Compound	Space group	Functional	Volume per atom [A^3/atom]
orthorhombic AlIn₃As₄	Amm2, #38	HISS	26.5